crystal  system  functional  remark  result
free-standing HfO₂ slab (parent phase: tetragonal P42/nmc, orientation: (101), cation layers: 2)  indices for (a, b, c) = (3.6, 3.6, 5.2) Å, 4 H₂O(ads) per 45 Å² on each side  r2SCAN+rVV10  not checked against measurements; it may have no barrier to the lower form; only metastable  average net cation charge from Bader analysis in cation layer 1 from the surface, mean of both surfaces 2.67 e
free-standing Hf₀.₅Zr₀.₅O₂ slab (parent phase: tetragonal P42/nmc, orientation: (110), cation layers: 2)  hkl relative to a 3.6 Å × 3.6 Å × 5.2 Å cell, alternating Hf and Zr cation planes, each surface covered with 2 H₂O per 26 Å² cell  r2SCAN+rVV10  not checked against measurements  average net cation charge from Bader analysis in cation layer 1 from the surface, mean of both surfaces 2.70 e
unsupported 6-cation-layer (100) slab cleaved from ferroelectric o-ZrO₂ (Pca21)  2 × 1 surface unit cell, both faces bare, polar direction [001]  r2SCAN+rVV10  not checked against measurements  average net cation charge from Bader analysis in cation layer 1 from the surface, mean of both surfaces 2.60 e; average net cation charge from Bader analysis in cation layer 2 from the surface, mean of both surfaces 2.67 e; average net cation charge from Bader analysis in cation layer 3 from the surface, mean of both surfaces 2.68 e